LiGeB₆ (010) (Cmce) was studied in PBEsol, where its surface energy σ equals 2.1 J/m2. Within r2SCAN, Sr₈InSn₇O₂₄ (011) (P1̄) is found to have a surface energy σ of 1.4 J/m2. Within r2SCAN, Li₄MoO₅ (111̄) (P1̄) is found to have a surface energy σ of 0.6 J/m2. Within r2SCAN, Cu₃NbO₄ (101) (I4̄2m) (remark: perhaps lowered by a distortion) is found to have a surface energy σ of 0.3 J/m2.